First-principles data

With r²SCAN+rVV10, we obtain for Nd₂SrTe₄ (P2/m) a formation energy per atom of -1.77 eV atom⁻¹.
Calculations on ordered Hf₀.₇₅Ti₀.₂₅N (I4/mmm) with GGA-PBEsol yield a bulk modulus K of 284 GPa.
With r²SCAN, we obtain for Ga6ON5 (P3m1) a mass per unit volume of 5.97 g/cm3, an E_hull (compound itself excluded from the hull) of 150 meV per atom, a crystal binding energy relative to isolated atoms of 4.34 eV atom⁻¹ and a DOS(EF) of 0.15 per eV per atom.
Calculations on the (112̄0) InZnAsTe surface (R3m) with r²SCAN+rVV10 yield an ionisation energy of 5.26 eV.
With r²SCAN, we obtain for the (001) surface of Fe8NiPd3 (P4/mmm) a surface energy σ of 2.10 J/m2.
With r²SCAN, we obtain for Al₂O₃ (C2/m) a formation energy per atom of -3.23 eV atom⁻¹. When Al2O3 (phase not stated) is measured, the formation enthalpy is -1675 kJ/mol, or -3.472 eV/atom.
With r²SCAN+rVV10, we obtain for 2H-AlN (temperature: 300, grain: 20) a κL along the highest-κ direction at room temperature (r2SCAN, BTE) of 359.40 W/(m K), a κL (avg., isotopically pure, 300 K, r2SCAN-BTE) of 346.75 W/(m K), a four-phonon (4ph) share of scattering among the phonons responsible for heat transport at room temperature from the Peierls–Boltzmann equation in r2SCAN of 2.0 %, a phonon MFP at 50% of cumulative κL at room temperature from the Boltzmann transport equation with r2SCAN of 279.5 nm, a BTE-calculated LTC along the a axis at room temperature using r2SCAN of 359.40 W/(m K) and a lattice thermal conductivity along the b axis at room temperature (BTE, r2SCAN) of 359.40 W/(m K). Measurements on AlN (P63mc) find a thermal conductivity of 260 W/(m K) (wurtzite).
With r²SCAN+U, we obtain for CuCa₅O₆ (C2/m) a V/N of 13.1 A^3/atom.
Calculations on Ba2ZrNbO6 (Fm-3m) with r²SCAN yield a formation energy per atom of -3.34 eV atom⁻¹.
With r²SCAN+rVV10, we obtain for the (100) c-BP surface (remark: may be polar) a surface energy σ of 2.64 J/m2.
With r²SCAN, we obtain for WBaS₄ (I4₁/a) a net magnetic moment μ of 0.00 μB per atom.
With r²SCAN, we obtain for CaC₆ (P6/mmm) a formation energy per atom of -0.06 eV atom⁻¹.
With time-dependent r²SCAN, we obtain for IrRu₆W (P6̄m2) a position of the main maximum of −Im(1/ε) in TD-DFT of 30.3 eV.
Calculations on Fe₂Mn₂ThP₁₂ (C2/m) with r²SCAN yield a V/N of 14.3 A^3/atom.
With r²SCAN, we obtain for AlAg₂O₂ (P3̄m1) a spectral width of the hyperbolic region of 0.57 eV, a chroma C* of 21, a L* colour parameter of 64, an a* of 3, a CIE 1976 colour parameter b* of 20 and a minimum plasma energy over polarizations of 0.82 eV.
With r²SCAN, we obtain for the (101̄1) NbDy₂LiO₆ surface (R3) a surface energy σ of 1.13 J/m2.